{"compound": "α-cristobalite SiO₂(101) surface with 4.9 single silanol groups per nm²", "system": "band of the bend of OH bonded to Si (mixed with the Si-O stretch of OH bonded to Si; motion of the slab's own bonds; 5 modes per cell) at the reacting site after the step Hf-O-H* + ZrCl4 → Hf-O-ZrCl3* + HCl (earlier: HfCl4 binds at O-H and loses Cl as HCl, then H2O replaces the grafted group's Cl with OH, releasing HCl (three times)), 1.6 nm² cell", "method": "PBEsol", "remark": "such values missed their lab check in r2SCAN+rVV10; the product may have lower forms", "harmonic wavenumber (intensity-weighted mean) [cm-1]": 897}